compound & space group & theory & computed Eg (direct) [eV] \\
\hline
AlAsBe2Se2 & Imm2 & HSE06 hybrid DFT & 2.42 \\